Computed values

GeSbF5 (space group P1) by rVV10 => lattice constant a 5.778 Å, lattice constant b 6.240 Å, lattice constant c 7.166 Å
UGeTe (space group I4/mmm), neutral vacant U site (Va_U), 30-atom cell, chemical potentials of the pure elements by PBEsol => defect formation energy 2.01 eV
Zr₂Ge (space group P31m), neutral vacant Zr site (Va_Zr) (11-fold site), 27-atom cell, Ge-rich growth conditions by AM05 (remark: doubtful: it includes the strain energy of another functional's geometry) => defect formation energy 2.64 eV
SrNi4P2 (space group Cmmm) by r²SCAN => lattice constant a 3.886 Å, lattice constant b 13.84 Å, lattice constant c 3.885 Å, density 6.109 g/cm³, mean distance to the nearest neighbour 2.323 Å, shortest distance between two atoms 2.169 Å